Calculated properties

Within DFT-PBEsol, Sc on the Zr site (6-fold site) in Zr$_{4}$C$_{3}$P in P6$_{3}$/mmc (substitution level 1/24) is found to have a density of states N(E) averaged over approximately E$_{F}$ ± 0.4 eV of 0.237 states/eV per atom.